Calculated properties

Crystal	Symmetry	Case	Method	Remark	Result	lab value
CsY₂TlSe₄	P6̄m2	-	HSE06	-	lattice parameter along the a axis 4.201 Å; lattice parameter c 16.09 Å; crystal density 5.609 g cm⁻³; ⟨dNN⟩ 3.028 Å	-
MnAg2	C2/m	+1% biaxial strain in the (010) plane	PBEsol+DMFT	-	calculated E_gap 0.00 eV	-
V2CrMo	P4/mmm	-	HISS	-	average volume per atom 13.0 Å^3/atom	-
NaLaSn₂O₆	P4/mmm	-	PBEsol	-	E_form -2.19 eV/atom	-
Ga₂Al₃N₅	Imm2	+6.75% shear deformation between [001] and [100]	HSE06+BSE	-	RI at 589 nm (incl. excitons) 2.288	-
CuAuInAlTe4	I-4	-0.8% biaxial strain in the (110) plane	HSE06	-	lattice parameter along the a axis 6.214 Å; lattice parameter c 12.41 Å; crystal density 6.325 g cm⁻³; ⟨dNN⟩ 2.637 Å; shortest Au–neighbor distance in the first coordination shell 2.726 Å; longest Au bond length in the first coordination shell 2.735 Å	-
ClF₅	Cmc2₁	-	GLLB-SC	-	reciprocal of the direction-averaged inverse hole effective mass 2.635 m_0	-
BaCaSn₂O₆	P4/mmm	-	HSE06	-	calculated minimum direct band gap 3.039 eV	-
MnP-type IrSi	Pnma	+1% biaxial strain in the (001) plane	WC	-	density of states within about 0.2 eV of the Fermi energy 0.473 states/eV per atom	-
Y₄PSb₃	Cmmm	-	r²SCAN	-	average volume per atom 28.1 Å^3/atom	-
CdAuP	P63/mmc	-	PBEsol	without LO-TO splitting	ω_max(Γ) 242 cm-1	-
CoPd₄In	Cmmm	-	vdW-DF-cx	-	density of states within about 0.2 eV of the Fermi energy 0.993 states/eV per atom; spin polarization near EF -63.23 %; largest local spin magnetic moment μ_spin 1.844 Bohr magnetons	-
Li₂ZnTi₃O₈	P2₁3	(001) biaxial strain, ε = +0.8%	r²SCAN	without LO-TO splitting	ω_max(Γ) 729 cm-1	-
NbWMo	Cmme	at 16 GPa	SCAN+rVV10	-	density of states within about 0.2 eV of the Fermi energy 0.453 states/eV per atom	-
In₂Al₂Ga₂Te₅Se	Cm	-	LDA	-	calculated minimum direct band gap 0.900 eV	-
Zr₃Ta₃In₂	I4mm	constrained to the Ta₃Nb₃In₂ lattice	PBEsol	-	calculated E_gap 0.00 eV	-
AgAs2BiSe6	-	sheet, on the lattice of AgP2BiSe6	LDA	doubtful	electron affinity (EA) 5.15 eV	-
V₃Mn₄Si	R3̄m	-	r²SCAN	doubtful	E_form -0.30 eV/atom	-
HfS3	P21/m	-0.5% uniaxial strain along [010]	r2SCAN+D3(BJ)	-	calculated E_gap 1.39 eV	unstrained HfS3 (ZrSe3 type, P21/m): optical gap 2.8 eV (optical absorption)
Zr₂N₂Te	P3̄m1	ε = +1.5% along [112̄0], all other strain components zero	MACE-MPA-0 (machine-learned potential)	-	energy difference ΔE with respect to the unstrained lattice 2.586 meV/atom; stress along the uniaxial loading direction (positive for tension) 3.208 GPa	-
Li₆TeO₆	R3̄	-	r²SCAN	-	E_form -1.96 eV/atom	-
BaCeAuTe₃	Cmcm	-	SevenNet-0 (machine-learned potential)	-	average volume per atom 34.3 Å^3/atom	-
CaGeCl₄	C2/m	constrained to the CaSnCl₄ lattice	HSE06	-	calculated E_gap 3.84 eV	-
Cd₂SSe	P3m1	+3.38% shear deformation between [112̄0] and [11̄00]	LDA	-	electron effective mass 0.07 m_0	-